DFT results

Crystal & Symmetry & Functional & Result \\
\hline
Ba2OS & R-3m & r²SCAN+rVV10 & atomic volume 26.2 Å³/atom \\
triclinic Pt2HgI6 & P-1 & r²SCAN+rVV10 & atomic volume 35.2 Å³/atom \\
tetragonal CrLi2F6 & P42/mnm & DFT (r2SCAN) & net magnetization 0.22 μB per atom \\
triclinic MnCuF4 & P-1 & hybrid DFT (HSE06) & calculated band gap 2.35 eV \\